First-principles data

Calculations on Al on Hf's site next to Al on Hf's site in monoclinic HfO2 (P21/c) (charge -1, spin 1/2, about C1 symmetry, nucleus: Hf with 7 O at 2.03 to 2.32 Å, 4.81 Å from the atom with the most spin) with PBEsol on HSE06 geometries (remark: this charge is never the stable one; the isotropic part lacks core polarization) yield an A_iso(¹⁷⁷Hf) of 2.14 MHz and a dipolar ¹⁷⁷Hf hyperfine coupling constant T (A∥ = a_iso + 2T) of 0.33 MHz.